FeMgPt₂ [P4/mmm, #123], +1% biaxial strain parallel to (001), zero out-of-plane strain by HSE (remark: without LO-TO splitting) => highest Γ-point phonon frequency 290 cm-1
BaHfO₈V₂ [P3̄m1, #164], (101̄0) in-plane biaxial strain of +2% by GGA-PBEsol (remark: without LO-TO splitting) => highest Γ-point phonon frequency 968 cm-1
AuLaOS₂ [P2₁, #4] by r²SCAN => CBM effective mass 1.49 m₀
HgS₃Zn₂ [P6₃mc, #186] by r²SCAN => harmonic average of the effective mass of holes over crystal directions 0.428 m₀